With r²SCAN+rVV10 with independent particles and HSE06's gap, at long wavelengths, we obtain for (NH4)3Si4H8Cl3 (space group No. 3) (gap: HSE06, wavelength: 589, thickness: 500) a static refractive index in the independent-particle approximation of 1.83 and a zero-frequency birefringence at the independent-particle level of 0.229.
With r²SCAN with independent particles and HSE06's gap, at long wavelengths, we obtain for the calcium magnesium germanide CaMgGe (space group No. 129) (gap: HSE06, wavelength: 1064, thickness: 500) a static refractive index in the independent-particle approximation of 3.91 and a zero-frequency birefringence at the independent-particle level of 0.104.
Calculations on CaBeB2O5 (space group I-4) (gap: HSE06, wavelength: 589, thickness: 500) with r²SCAN with independent particles and HSE06's gap, at long wavelengths yield a static refractive index in the independent-particle approximation of 1.50 and a zero-frequency birefringence at the independent-particle level of 0.017.
With r²SCAN+rVV10 with independent particles and HSE06's gap, at long wavelengths, we obtain for Rb2SBr6 (space group No. 225) (gap: HSE06, wavelength: 589, thickness: 500) a static refractive index in the independent-particle approximation of 2.44 and a zero-frequency birefringence at the independent-particle level of 0.000.